DFT results

formula  case  theory  remark  Hf(film)–Ta(electrode) contacts per unit interface area [per nm²]  minimum distance between Hf in the film and Ta in the electrode [Å]  average Hf–Ta contact length (Hf in the film, Ta in the electrode) [Å]  Zr(film)–Ta(electrode) contacts per unit interface area [per nm²]  minimum distance between Zr in the film and Ta in the electrode [Å]  average Zr–Ta contact length (Zr in the film, Ta in the electrode) [Å]
a shorted capacitor of polar (Pca21) Hf0.5Zr0.5O2 (001) between Ta-ended TaN(111) electrodes  8 cation planes thick, ordered alloy, rock-salt TaN strained to fit the film, abrupt single-domain model, polarization counted from cubic fluorite, with 1/2 N added for each outermost cation at its top interface, polarized away from the top interface, at the interface that the polarization points away from  r2SCAN+rVV10  not checked against measurements; an electrode reconstructed  11.4  3.08  3.49  11.4  3.10  3.46